First-principles data

Crystal & Space group & Theory & Hole effective mass along a [m_e] & m$_h$* along c [m_e] & Hole eff. mass (b direction) [m_e] \\
\hline
AcInO$_3$ & Pnma, #62 & DFT-r2SCAN & 0.81 & 1.4 & 5.9 \\